Calculations on 4L MoSe₂ (AbA/BcB/CaC/AbA) (site order: bottom to top, uppercase = anion) with HSE06 on r2SCAN+rVV10 geometries (remark: not checked against measurements) yield a difference in mean electrostatic potential at the atomic sites (layer 2 minus layer 1, counted from the bottom) of -38.9 mV, a difference in mean electrostatic potential at the atomic sites (layer 3 minus layer 2, counted from the bottom) of -48.1 mV and a difference in mean electrostatic potential at the atomic sites (layer 4 minus layer 3, counted from the bottom) of -54.3 mV. Calculations on a 5-layer stack of WSe2 in AbA BcB CaC AbA BaB stacking (site order: bottom to top, uppercase = anion) with HSE06 on r2SCAN+rVV10 geometries (remark: not checked against measurements) yield a difference in mean electrostatic potential at the atomic sites (layer 2 minus layer 1, counted from the bottom) of -37.2 mV, a difference in mean electrostatic potential at the atomic sites (layer 3 minus layer 2, counted from the bottom) of -45.8 mV, a difference in mean electrostatic potential at the atomic sites (layer 4 minus layer 3, counted from the bottom) of -45.7 mV and a difference in mean electrostatic potential at the atomic sites (layer 5 minus layer 4, counted from the bottom) of -8.2 mV. Calculations on an 8-layer stack of H-MoTe2 in AbA BcB CaC AbA BcB CaC AbA BcB stacking (site order: bottom to top, uppercase = anion) with r2SCAN+rVV10 (remark: not checked against measurements) yield a difference in mean electrostatic potential at the atomic sites (layer 2 minus layer 1, counted from the bottom) of -44.3 mV, an electron transfer into layer 2 from the underlying layer 1 of 1.43 ×10¹² cm⁻², a difference in mean electrostatic potential at the atomic sites (layer 3 minus layer 2, counted from the bottom) of -52.5 mV, an electron transfer into layer 3 from the underlying layer 2 of 1.56 ×10¹² cm⁻², a difference in mean electrostatic potential at the atomic sites (layer 4 minus layer 3, counted from the bottom) of -52.9 mV and an electron transfer into layer 4 from the underlying layer 3 of 1.57 ×10¹² cm⁻². Calculations on a 4-layer stack of BN in Ab Bc Ca Ab stacking (site order: bottom to top, uppercase = anion) with LDA (remark: not checked against measurements) yield a difference in mean electrostatic potential at the atomic sites (layer 2 minus layer 1, counted from the bottom) of 163.2 mV, a difference in mean electrostatic potential at the atomic sites (layer 3 minus layer 2, counted from the bottom) of 147.5 mV and a difference in mean electrostatic potential at the atomic sites (layer 4 minus layer 3, counted from the bottom) of 131.3 mV. Calculations on 4-layer MoS₂ with mixed R- and H-type stacking (AbA BcB CbC BcB) (site order: bottom to top, uppercase = anion) with rev-vdW-DF2 with spin-orbit coupling (remark: not checked against measurements) yield a difference in mean electrostatic potential at the atomic sites (layer 2 minus layer 1, counted from the bottom) of -52.9 mV, a difference in mean electrostatic potential at the atomic sites (layer 3 minus layer 2, counted from the bottom) of -1.6 mV and a difference in mean electrostatic potential at the atomic sites (layer 4 minus layer 3, counted from the bottom) of -8.7 mV. Calculations on a 3-layer stack of InSe in AbbA CaaC AbbA stacking (site order: bottom to top, uppercase = anion) with r2SCAN+rVV10 (remark: not checked against measurements) yield a difference in mean electrostatic potential at the atomic sites (layer 2 minus layer 1, counted from the bottom) of 15.1 mV, an electron transfer into layer 2 from the underlying layer 1 of -0.44 ×10¹² cm⁻², a difference in mean electrostatic potential at the atomic sites (layer 3 minus layer 2, counted from the bottom) of -15.1 mV and an electron transfer into layer 3 from the underlying layer 2 of 0.44 ×10¹² cm⁻². With r2SCAN+rVV10, we obtain for few-layer WS₂ (5 layers, AbA BaB AcA CbC BcB stacking order) (site order: bottom to top, uppercase = anion) (remark: not checked against measurements) a difference in mean electrostatic potential at the atomic sites (layer 2 minus layer 1, counted from the bottom) of 7.2 mV, an electron transfer into layer 2 from the underlying layer 1 of -0.10 ×10¹² cm⁻², a difference in mean electrostatic potential at the atomic sites (layer 3 minus layer 2, counted from the bottom) of -54.6 mV, an electron transfer into layer 3 from the underlying layer 2 of 1.69 ×10¹² cm⁻², a difference in mean electrostatic potential at the atomic sites (layer 4 minus layer 3, counted from the bottom) of -55.9 mV and an electron transfer into layer 4 from the underlying layer 3 of 1.71 ×10¹² cm⁻². With LDA, we obtain for a 3-layer stack of MoSi2N4 in AbBcBbA CaAbAaC AbBcBbA stacking (site order: bottom to top, uppercase = anion) (remark: not checked against measurements) a difference in mean electrostatic potential at the atomic sites (layer 2 minus layer 1, counted from the bottom) of -128.6 mV and a difference in mean electrostatic potential at the atomic sites (layer 3 minus layer 2, counted from the bottom) of 128.6 mV. With HSE06 on r2SCAN+rVV10 geometries, we obtain for a stack of α-In2Se3-type Ga2Se3 (fourfold side down), α-In2Se3-type Ga2Se3 (fourfold side up) and α-In2Se3-type Ga2Se3 (fourfold side down) (bottom to top) in AbBcA BaCcB CaAbC stacking (sites lettered from the bottom, anions in capitals) (remark: not checked against measurements) a difference in mean electrostatic potential at the atomic sites (layer 2 minus layer 1, counted from the bottom) of 35.1 mV and a difference in mean electrostatic potential at the atomic sites (layer 3 minus layer 2, counted from the bottom) of -19.8 mV. With rev-vdW-DF2, we obtain for a stack of α-In2Se3-type In2S3 (fourfold side up), α-In2Se3-type In2S3 (fourfold side down) and α-In2Se3-type In2S3 (fourfold side down) (bottom to top) in AcBbA BcCaB CaAbC stacking (site order: bottom to top, uppercase = anion) (remark: not checked against measurements; rough, as the gap is nearly or fully closed) a difference in mean electrostatic potential at the atomic sites (layer 2 minus layer 1, counted from the bottom) of 132.4 mV and a difference in mean electrostatic potential at the atomic sites (layer 3 minus layer 2, counted from the bottom) of -1145.4 mV. Calculations on a 3-layer stack of GaS in AbbA CaaC AccA stacking (sites lettered from the bottom, anions in capitals) with rev-vdW-DF2 with spin-orbit coupling (remark: not checked against measurements) yield a difference in mean electrostatic potential at the atomic sites (layer 2 minus layer 1, counted from the bottom) of 23.8 mV and a difference in mean electrostatic potential at the atomic sites (layer 3 minus layer 2, counted from the bottom) of -6.8 mV. Calculations on a stack of α-In2Se3 (fourfold side down), α-In2Se3 (fourfold side up) and α-In2Se3 (fourfold side down) (bottom to top) in AbBcA CaBbC AbBcA stacking (sites lettered from the bottom, anions in capitals) with r2SCAN+rVV10 (remark: not checked against measurements) yield a difference in mean electrostatic potential at the atomic sites (layer 2 minus layer 1, counted from the bottom) of 6.1 mV, an electron transfer into layer 2 from the underlying layer 1 of 0.00 ×10¹² cm⁻², a difference in mean electrostatic potential at the atomic sites (layer 3 minus layer 2, counted from the bottom) of -12.2 mV and an electron transfer into layer 3 from the underlying layer 2 of 0.05 ×10¹² cm⁻².